Computed values

1. TiCo$_{2}$Al$_{2}$ in R3m: EAM (force field) (remark: doubtful: it relaxed to a cell whose proportions differ from the given one's by over 8%; without LO-TO splitting) highest-frequency Γ mode without LO–TO splitting 298 cm-1
2. Ga$_{2}$Al$_{4}$N$_{3}$P$_{3}$ in Cm, point defect Cd$_\text{Ga}$ (4-fold site), 1 in 4: DFT-r2SCAN lattice parameter along the a axis 18.57 angstrom, b-axis lattice constant 3.442 angstrom, lattice parameter c 5.770 angstrom, average distance from the dopant site to its 2 nearest neighbors 2.244 angstrom, ΔV/V (per-atom volumes) 2.049 %
3. CdO in Pmmn, neutral O vacancy (site 2 of 2), 24-atom cell: DFT-r2SCAN average displacement of first-nearest-neighbor atoms away from the defect site -0.173 angstrom, largest host-atom relaxation distance 0.291 angstrom
4. VNi in P4/mmm: MS-B86bl (remark: doubtful: it includes the strain energy of another functional's geometry) formation energy -0.22 eV/atom
5. BaY3Ru, (001) film, about 13 Å thick (on the ordered crystal's own axes), with La for the outermost Ba: DFT-HSE06 (remark: doubtful) WF 3.12 eV
6. InGa$_{5}$Al$_{2}$P$_{8}$ in Pm, point defect Al$_\text{Ga}^{0}$ (site 1 of 5), 32-atom cell, from the pure elements: optB88-vdW (remark: doubtful: it includes the strain energy of another functional's geometry) E$_{form}$ -0.78 eV
7. MgAgBi in F-43m, (1 1 0) surface, 21.1 Å film: DFT (LDA) DOS near E$_{F}$ (about ±0.2 eV) 0.217 states/eV per atom
8. In$_{4}$Al$_{3}$As$_{4}$Sb$_{3}$ in Cm, point defect V$_\text{In}^{0}$ (next to 3 As and 1 Sb), 42-atom cell: DFT-PBEsol (remark: doubtful: it relaxed to a cell whose proportions differ from the given one's by over 8%) calculated electronic gap between occupied and empty levels 0.000 eV